First-principles data

r2SCAN+D4 predicts that monoclinic La3NOS2 (space group C2/m) has a conduction-band effective mass of 1.02 m0.

SOGGA gives rhombohedral BeCd2ZnSe4 (space group R3m) a calculated Eg^dir of 0.905 eV.

DFT-HSE06 gives hexagonal YZrCu2Ga2 (space group P-6m2) an average volume per atom of 18 Å^3/atom.

HISS predicts that tetragonal ordered BaAl1.5Ga0.5Te4 (space group P-42m) has an average volume per atom of 35 Å^3/atom.

DFT-r2SCAN predicts that tetragonal MoAl4 (space group I4/m) has an average volume per atom of 15 Å^3/atom.

DFT-PBEsol predicts that orthorhombic Au3Zn2 (space group Immm) has a B0 of 148 GPa.

MACE-MPA-0+D3(BJ) (machine-learned potential) predicts that InGa3SbAs3 (space group Pm) has an arithmetic mean of the Voigt and Reuss shear moduli of 28.34 GPa, a VRH Young's modulus of 73.51 GPa, a highest phonon frequency at q = 0 for the cell used in the calculation of 248.4 cm⁻¹, a ΔE_mix vs. Pm InGa3Sb4 and Pm InGa3As4 of 4.202 meV per atom, a νH of 0.297 and a Vickers hardness predicted by an empirical model of 4.280 GPa.

B3LYP+SOC gives rhombohedral Na2BaSnCl6 (space group R3) (on the lattice of Na2SrSnCl6) (remark: without LO-TO splitting) a highest-frequency Γ mode without LO–TO splitting of 212 cm⁻¹.

r2SCAN+rVV10 predicts that orthorhombic CuSn3O4 (space group Pmm2) has a formation energy of -1.2 eV per atom.

DFT-r2SCAN predicts that monoclinic K2H2SSe (space group Pm) has a mean bond length between the K site and its 10 nearest neighbours of 3.266 Å.

DFT-r2SCAN gives tetragonal RbSrH2F (space group P4/mmm) (on the lattice of RbCaH2F) a calculated band gap Eg of 2.8 eV.

DFT-PBEsol predicts that tetragonal Mg5PdAl (space group P4/mmm) (on the lattice of Mg5PdIn) has an average DOS within approximately ±0.2 eV of the Fermi level of 0.345 states/eV per atom.

DFT-r2SCAN predicts that NbTi5C6 (space group P-3m1) has a cell parameter a of 3.083 Å, a unit cell dimension c of 15.07 Å, a theoretical density of 5.414 g/cc and an avg. NN distance rNN of 2.171 Å.

r2SCAN+rVV10 predicts that hexagonal ordered Mo0.5W0.5Te2 (space group P-6m2) (1 + 1 superlattice) has a theoretical density of 8.513 g/cc, an avg. NN distance rNN of 2.722 Å, a cell parameter a of 3.541 Å, a unit cell dimension c of 14.20 Å, a mean interatomic distance between molybdenum and its 6 nearest neighbouring atoms of 2.720 Å and a mean interatomic distance between tungsten and its 6 nearest neighbouring atoms of 2.723 Å.

DFT (LDA) gives cubic titanium dioxide (space group Fm-3m) a formation energy of -3.2 eV per atom. In experiments on TiO2 (phase not stated), the formation enthalpy is -944 kJ/mol (298 K).

r2SCAN+rVV10 gives SnGeSb2Te5 (space group R3m) a B0 of 32 GPa.

PET-OMat-S (machine-learned potential) gives tetragonal ordered Cs0.5Rb0.5CaP (space group P4mm) a lowest zone-centre optic mode frequency (negative when imaginary) of 48.11 cm⁻¹.

PET-OMat-S (machine-learned potential) predicts that Mg3Y6Cu2Ni (space group Cmmm) (+1% biaxial strain in the (010) plane, other dimensions held) has a lowest zone-centre optic mode frequency (negative when imaginary) of 64.82 cm⁻¹.

DFT-r2SCAN gives rhombohedral Au2SnSb (space group R-3m) an average DOS within approximately ±0.2 eV of the Fermi level of 0.404 states/eV per atom, an avg. Fermi velocity vF of 10.36 10⁵ m/s, a direction-averaged ωp of 8.477 eV, a bare in-plane plasma frequency ωp,ab of 8.856 eV, a c-axis unscreened plasma energy of 7.663 eV and an orientationally averaged ρλ figure of merit of 8.726 10⁻¹⁶ Ω m².

DFT-r2SCAN gives hexagonal LiCaP (space group P-6m2) a conduction-band effective mass of 0.66 m0.

DFT-r2SCAN gives tetragonal ZrPt6Al (space group P4/mmm) a formation energy of -0.9 eV per atom.

DFT-HSE06 gives cubic TiIrCoAl (space group F-43m) an average volume per atom of 14 Å^3/atom.

DFT (LDA) gives tetragonal Ti3Mo2Cu (space group P4/mmm) a formation energy of -0.1 eV per atom.

r2SCAN+D3(BJ) gives monoclinic Fr2Ga2Sb2O (space group C2/m) a directionally averaged hole effective mass (harmonic mean) of 1.272 m0.